crystal & system & theory & remark & result \\
\hline
InF3(01-12) & ligand transfer F* + AlCl(CH3)2 → Cl* + AlF(CH3)2, which hands Cl to a top In atom (originally bonded to 6 F; already with 1 Cl in place of as many F), 1.17 nm² cell & ωB97M-V//r2SCAN+rVV10 & r2SCAN+rVV10 missed its lab check on barriers; a barrierless path may exist; a higher saddle may lie on the way; a lower path may exist; a more strongly bound state lies off this path; other bonds change too; the barrier may be largely the molecule's release from another site & overall barrier (largest rise from any state to a later one, desorption included) 2.24 eV \\
F diffusion in tetragonal WSi$_2$ from the subsurface toward the Si-terminated (112) facet & 4 F adatoms per cell (4.8 nm⁻²), the most weakly bound one resurfacing from its preferred site at most 2.15 Å deep to its preferred surface site while the rest remain adsorbed & RPBE on rescaled rev-vdW-DF2 geometries & not checked against measurements; a host atom moved far off its site; the saddle leads to a state with another adatom moved & overall barrier (without zero-point energy) 0.94 eV \\
outward N diffusion at TaSi$_2$(10-12) (Si-terminated) & 5 N adatoms per cell (4.9 nm⁻²), the most weakly bound one resurfacing from its preferred site at most 2.15 Å deep to its preferred surface site while the rest remain adsorbed & BEEF-vdW on rescaled rev-vdW-DF2 geometries & not checked against measurements & overall barrier (without zero-point energy) 0.41 eV \\
(111) surface of palladium carrying 1.0 Cl per nm² on the terrace & etch step *PdCl + *Cl → PdCl2(g) (the Pd is an adatom, and takes Cl from the terrace), surface area of 1.05 nm² per cell & r2SCAN+rVV10 & not checked against measurements; a higher saddle may lie on the way; r2SCAN+rVV10's magnetism here may be an artefact; the open-shell product is less sure & overall barrier (largest rise from any state to a later one, desorption included) 4.29 eV \\
Cl diffusion toward the bulk at the tetragonal MoSi$_2$(112) surface with Si termination & 1.2 × 10¹⁴ Cl atoms/cm², from the preferred adsorption site to the preferred site up to 2.15 Å below the surface & r2SCAN+rVV10 on rescaled rev-vdW-DF2 geometries & not checked against measurements; a lower route may have been missed; the saddle leads to a state with a displaced host atom & overall barrier (without zero-point energy) 9.05 eV \\
N in-diffusion at Al/Ni-terminated NiAl(110) & 10.0 at./nm² of adsorbed N (7 per simulation cell), surface-to-subsurface migration of the weakest-bound atom between its most stable sites, final depth up to 2.15 Å, others as surface spectators & BEEF-vdW on rescaled rev-vdW-DF2 geometries & not checked against measurements; the layer reconstructs the surface, and other reconstructions may be lower; metastable, as a structure with a displaced host atom lies over 1 eV lower & overall barrier (without zero-point energy) 1.79 eV \\
N diffusion into the Si-terminated PtSi(011) surface & b<a<c axes, N at 1.3 atoms per nm², from the minimum-energy site in the 0–2.37 Å depth range to the minimum-energy site in the 2.37–4.73 Å depth range & rev-vdW-DF2 & not checked against measurements; a whole plane shifted sideways, so it may depend on the slab's size & overall barrier (without zero-point energy) 1.25 eV; zero-point correction to the barrier -0.03 eV; rate prefactor (300 °C) 9.1e+12 s⁻¹ \\
amorphous Ta2O5 with 4.7 OH per nm² & reaction O-H* + Ta(NtBu)(NEt2)3 → O-Ta(NtBu)(NEt2)2* + HNEt2 (first ligand exchange), 1.27 nm² cell & RPBE//r2SCAN+rVV10 & r2SCAN+rVV10 missed its lab check on barriers; no saddle was found; one patch of a glass that a learned potential made; the barrier from the intact adsorbed state is unknown & overall barrier (largest rise from any state to a later one, desorption included) 0.00 eV \\
inward hopping of F at the Nb (110) facet & 1.6 F/nm², most stable site at depth ≤ 2.15 Å → most stable site at 2.15–4.3 Å depth & RPBE on rescaled rev-vdW-DF2 geometries & not checked against measurements; a lower minimum on the outer side makes the barrier from there higher & overall barrier (without zero-point energy) 0.01 eV \\
N out-diffusion at the Mo(100) surface & 5.0 N/nm² adlayer (4/cell), weakest-bound atom, 2.15–4.3 Å deep → subsurface ≤ 2.15 Å deep, most stable site of each range, rest on the surface & rev-vdW-DF2 & not checked against measurements & overall barrier (without zero-point energy) 2.05 eV; zero-point correction to the barrier -0.02 eV; rate prefactor (300 °C) 7.2e+12 s⁻¹ \\
surface-fluorinated α-Al$_2$O$_3$(0001), 15.3 F nm⁻² & ligand transfer F* + GaCl3 → Cl* + GaFCl2, which hands Cl to a top Al atom (originally bonded to 3 O and 3 F), surface area of 1.37 nm² per cell & rev-vdW-DF2//r2SCAN+rVV10 & r2SCAN+rVV10 missed its lab check on barriers; a surface atom is also pulled from its site; the product has a lower form & overall barrier (largest rise from any state to a later one, desorption included) 3.16 eV \\
Ge(100) (2×1) surface with two H per dimer, one on each dimer atom & reaction Ge-H* + Ti(OiPr)4 → Ge-Ti(OiPr)3* + iPrOH (ligand exchange on a hydrogen-ended surface), A = 1.28 nm² per surface cell & HSE06-D3(BJ)//r2SCAN+rVV10 & not checked against measurements; the saddle may be that of another motion & overall barrier (largest rise from any state to a later one, desorption included) 0.81 eV \\
adsorbate-free β-Ga$_2$O$_3$(010) & etch step *Ga + *OH + HCl(g) → *Ga-Cl + H2O(g) (HCl turning OH into H2O; once the site has reacted with 1 HCl), simulation cell of 1.37 nm² & RPBE//r2SCAN+rVV10 & not checked against measurements; a barrierless path may exist; a higher saddle may lie on the way; includes a rearrangement after desorption; the surface is metastable, as it has a lower form & overall barrier (largest rise from any state to a later one, desorption included) 0.71 eV \\
hydroxylated wurtzite ZnO(10-10), with 3.0 terminal OH, 3.0 bridging OH and 3.0 H2O per nm² & etch step *Zn + *OH + HI(g) → *Zn-I + H2O(g) (HI turning OH into H2O), simulation cell of 1.34 nm² & HSE06-D3(BJ)//r2SCAN+rVV10 & not checked against measurements; no saddle was found; the barrier from the intact adsorbed state is unknown & overall barrier (largest rise from any state to a later one, desorption included) 0.01 eV \\
(101) face of α-cristobalite (SiO$_2$) bearing 4.9 single silanols (≡Si–OH) per square nanometre & reaction O-InMe2* + H2O2 → O-InMe(OMe)* + H2O (oxidant's insertion; following O-H* + InMe3 → O-InMe2* + CH4; the grafted In is bonded to one O and one OH of the surface), in-plane supercell area of 1.63 nm² & HSE06-D3(BJ)//r2SCAN+rVV10 & not checked against measurements; a higher saddle may lie on the way; other bonds change too; the path ends above the lowest product, and the step's own rise may be far lower & overall barrier (largest rise from any state to a later one, desorption included) 1.55 eV \\
inward diffusion of O at the Al/Rh-terminated RhAl(110) surface & 1.3 O atoms/nm², from its most stable site on the surface to that up to 2.15 Å deep & rev-vdW-DF2 & not checked against measurements & overall barrier (without zero-point energy) 3.32 eV; zero-point correction to the barrier -0.01 eV; rate prefactor (300 °C) 3.8e+12 s⁻¹ \\